formula  symmetry  system  method  remark  result
MnPt7  Fm-3m  (110) surface, ending in half a plane of Pt over MnPt3  r²SCAN  -  surface energy σ 2.0 J m⁻²
monoclinic O2Zr  No. 14  La on the Zr site complexed with Ca on the Zr site (LaZr–CaZr)  HSE  shallow levels aren't counted  minimum stable charge -3 e
P14SnZn  No. 62  -  r²SCAN  -  nearest-neighbour spacing d(P–P) 2.19 Å; d_NN(Zn–P) 2.42 Å; d_NN(Sn–P) 2.68 Å
Ag2CaO4  No. 88  vacant Ag site (VAg)  r2SCAN with HSE06 band edges  -  trap level E_t − E_v (3+/2+) 0.41 eV; trap depth E_c − E_t (3+/2+) 2.07 eV; trap level E_t − E_v (2+/+) 1.19 eV; trap depth E_c − E_t (2+/+) 1.30 eV; trap level E_t − E_v (+/0) 1.76 eV; trap depth E_c − E_t (+/0) 0.72 eV
monoclinic NiP2  C2/c  (20-1) surface, ending in P over Ni, from the bulk band edges  r²SCAN  -  VBM depth below vacuum 5.3 eV
(001) Ag2O7P2 surface  No. 12  terminated by a half-occupied layer of Ag, with 2 O beneath  r²SCAN  -  calculated band gap at the surface 0.70 eV
tetragonal FLaO  -  vacant La site (VLa)  r2SCAN with HSE06 band edges  -  PL FWHM (300 K, electron capture, initial charge -2) 0.69 eV
Mg2Cd3TeS4  I-4m2  Mg vacancy  r2SCAN+rVV10 with HSE06 band edges  further charges may be stable  trap level E_t − E_v (-/2-) 0.54 eV; trap depth E_c − E_t (-/2-) 1.23 eV
KScO2  R-3m  Fe on Sc's site, in the growth that favours it most  r2SCAN with HSE06 band edges  -  energy of defect formation with the Fermi level at the gap centre 0.95 eV
(111) Heusler InPd2Sc surface  No. 225  terminated by a half-occupied layer of In, with Pd beneath  r²SCAN  -  workfunction 4.4 eV
langasite-type Ga5La3O14Sn  -  Zr on the La site (ZrLa)  r2SCAN with HSE06 band edges  By its imaginary polar vibration the perfect crystal would distort at 0 K, and these numbers are for the undistorted form  zero-phonon line for electron capture in charge state +2 4.33 eV; Franck-Condon shift d_FC for capture of an electron by a center of charge +2 1.50 eV; ⟨ħω⟩ (e⁻ capture, initial q = +2) 54 meV; Huang–Rhys factor (lower bound) for electron capture in the +2 charge state 27.6; classical energy barrier to non-radiative electron capture by the defect in charge state +2 1.34 eV; peak photon energy emitted if electron capture by the +2 charge state is radiative 2.83 eV
CdCu2GeS2Te2  No. 5  Ni on the Cu site (NiCu), in the growth that favours it most  r2SCAN with HSE06 band edges  -  energy of defect formation with the Fermi level at the gap centre 0.64 eV